First-principles data

At the PBEsol level, CaCd2Al2Se6 [P1, No. 1] shows a speed of sound (shear waves, polycrystal) of 1.589 km/s and an elastic-constant Debye temperature TD of 174.8 K.
According to PBEsol, Pb3FeNb2O9 [P-3m1, No. 164] (using the Ba3FeNb2O9 cell parameters) has a magnetic moment of 0.3 μB per atom.
According to WC, CaCu [Cmcm, No. 63] (using the CaAu cell parameters) has a theoretical band gap of 0.0 eV.
At the HSE06 level, NbAl7 [Fm-3m, No. 225] (remark: doubtful: it includes the strain energy of another functional's geometry) shows an E_f of -0.1 eV atom⁻¹.